Simulation summary

[r2SCAN+rVV10] Al(111) with 1/4 ML of substitutional W in the topmost layer (remark: the added element's arrangement is assumed): d-band centre of top-layer W relative to the Fermi level = -0.16 eV